First-principles data

formula	case	functional	magnetic moment [μB per atom]
CoNiO4	sheet, +2% uniaxial strain along a shortest lattice vector	r2SCAN meta-GGA	0.17